Calculated properties

Co6 Cr1 Mo2 Zn3 (Cmmm, no. 65), keeping the CrMo2Ir6Zn3 lattice by SevenNet-l3i5 (machine-learned potential) (remark: without LO-TO splitting) → highest-frequency Γ mode without LO–TO splitting 233 cm⁻¹
Al4 Co1 Pt3 (R3, no. 146) by PBEsol → minimum optical phonon frequency ω_min at the Γ point (imaginary modes negative) 97.82 cm⁻¹